compound & space group & functional & density of states within about 0.2 eV of the Fermi level [states/eV per atom] \\
\hline
HgGaSSe & R3m & r2SCAN+D3(BJ) & 0.544 \\